First-principles data

Within r²SCAN+rVV10, BaAgP (space group P63/mmc, no. 194) (at 300 K) is found to have a wavenumber below which modes carry 50% of the heat in a polycrystal with 100 nm grains of 72 cm^-1 and a wavenumber below which modes carry 90% of the heat in a polycrystal with 100 nm grains of 121 cm^-1.
Within r²SCAN+rVV10, AgSc5Se8 (space group F-43m) (at 600 K) is found to have a wavenumber below which modes carry 50% of the heat in a polycrystal with 100 nm grains of 38 cm^-1 and a wavenumber below which modes carry 90% of the heat in a polycrystal with 100 nm grains of 125 cm^-1.
MgAgAs-type ErAuSn (at 300 K) was studied in r²SCAN, where its wavenumber below which modes carry 50% of the heat in a polycrystal with 100 nm grains equals 62 cm^-1 and its wavenumber below which modes carry 90% of the heat in a polycrystal with 100 nm grains equals 123 cm^-1.
Within r²SCAN, KPd2O3 (space group R-3m, no. 166) (at 600 K) is found to have a wavenumber below which modes carry 50% of the heat in a polycrystal with 100 nm grains of 93 cm^-1 and a wavenumber below which modes carry 90% of the heat in a polycrystal with 100 nm grains of 279 cm^-1.
CuFe5O8 (space group F-43m, no. 216) (at 600 K) was studied in r²SCAN+U, where its wavenumber below which modes carry 50% of the heat in a polycrystal with 100 nm grains equals 70 cm^-1 and its wavenumber below which modes carry 90% of the heat in a polycrystal with 100 nm grains equals 262 cm^-1.
Within r²SCAN, CaHfN2 (space group R-3m, no. 166) (at 300 K) is found to have a wavenumber below which modes carry 50% of the heat in a polycrystal with 100 nm grains of 143 cm^-1 and a wavenumber below which modes carry 90% of the heat in a polycrystal with 100 nm grains of 310 cm^-1.
Sc4Te5S (space group C2/m) (at 300 K) was studied in r²SCAN+rVV10, where its wavenumber below which modes carry 50% of the heat in a polycrystal with 100 nm grains equals 52 cm^-1 and its wavenumber below which modes carry 90% of the heat in a polycrystal with 100 nm grains equals 114 cm^-1.
Within r²SCAN+rVV10, Ba4CaTe5 (space group R-3m) (at 600 K) is found to have a wavenumber below which modes carry 50% of the heat in a polycrystal with 100 nm grains of 50 cm^-1 and a wavenumber below which modes carry 90% of the heat in a polycrystal with 100 nm grains of 86 cm^-1.